First-principles data

monoclinic ordered AlAs₀.₂₅P₀.₂₅Sb₀.₅ [Pm], at 3 GPa | PBE+D3(BJ) | theoretical smallest valence-to-conduction band gap at the same k-point: 0.678 eV
TiV2NbO8 [C2/m], -1% biaxial strain in the (010) plane | PBE | volume per atom: 11 Å³ per atom